{"formula": "AlPtNb₂", "sg": "Fm-3m, No. 225", "xc": "r2SCAN", "hyperbolic window width ΔE [eV]": 0.00, "chroma C*": 7, "CIELAB lightness": 78, "a* value": -2, "b* (yellowness/blueness)": 6, "smallest principal plasma frequency ħω_p [eV]": 4.78}